Calculated properties

melt-quenched amorphous SiO2-Li2O-GeO2 (20.5 mol% Li2O and 18.1 mol% GeO2, balance SiO2) by r2SCAN with HSE06's shift (remark: a learned potential made the glass) → calculated optical band gap Eg from the Tauc plot 5.56 eV, refractive index at a wavelength of 633 nm 1.568